DFT-HSE06 gives substitutional Y (Y_C) in C [Fd-3m] (charge 0, spin 1/2, about Cs symmetry, nucleus: C with 4 C at 1.50 to 1.59 Å and 1 Y at 2.39 Å, 1.5 Å from the atom with the most spin, mean of 2 alike) a ¹³C hyperfine A-tensor eigenvalue closest to zero of -10.9 MHz, a middle principal component of the carbon-13 HFC tensor (ordered by magnitude) of -13.5 MHz, a principal ¹³C hyperfine coupling constant of largest magnitude of -14.9 MHz and a core contribution to A_iso(¹³C) of 1.30 MHz.

HSE06 ΔSCF on r²SCAN+rVV10 geometries gives a Hf atom (in C13H17HfO; bonded to O and 10 C, and to O of the surface) of reacted Hf(MeCp)2Me(OMe) (split into C13H17HfO (on O) and CH3 (on Cu)) on bare (111) face of Cu2O (at a coverage of 0.81/nm²) (remark: its lab check passed, but had no case like this; another termination may be more stable; the surface is metastable, as it has a lower form; includes a rearrangement of the slab; its calibration, in a metal, may not carry over; other products may be lower; less sure, as electrons probably drifted into a level that the hole pulls down; less sure for a transition metal in a compound) a Hf 4f7/2 binding energy (referenced to the vacuum level of the adsorbate-free surface, calibrated to one measured line) of 21.46 eV.

r²SCAN with half a core hole gives an O atom (neighbours Ga at 1.84 Å (which has 4 O), In at 2.09 Å (5 O), Ga at 2.19 Å (5 O)) in indium gallium oxide (amorphous, 1 In per 1 Ga) (pristine, quenched model 8, 1 eV broadening, energies calibrated against the measured ZnO peak) (remark: such values missed their lab check; a learned potential made the glass) an O K-edge XANES onset energy at σ = 0.25 Mb of 531.35 eV, a spectral centroid E_c of the oxygen K-edge absorption in the range 528 to 548 eV of 538.88 eV, an oxygen K-edge absorption peak energy (1st of 4 peaks) of 533.9 eV, a photon energy of O K-edge absorption peak 2 of 4 of 537.8 eV, an energy position of peak 3 of 4 in the O K-edge absorption spectrum of 540.5 eV and an E_peak (O K-edge XAS, peak 4 of 4) of 546.5 eV.

DFT-PBEsol gives adsorbed atomic Cu on the (100) surface of TiN [Fm-3m] (unreconstructed, with the step along [010], on the vicinal (501) surface with terraces 10.5 Å wide, one Cu per 8.4 Å of step, with Cu in the terrace's middle, bonded to 1 N of the terrace and 2 Ti of the terrace) (remark: not checked against measurements) an energy relative to the most stable terrace site of 0.00 eV.